Computed values

compound, space group, system, theory, cobalt Bader net charge in the minimum-energy state [e], magnetic moment of Co in the lowest-energy state [μ_B], relaxation volume Ω_rel of the lowest-energy state [Å^3], nearest cobalt-silicon separation in the lowest-energy state [Å]
cubic NiSi2, No. 225, Co hopping between interstitial positions, DFT-r2SCAN, -1.03, 0, 2.9, 2.26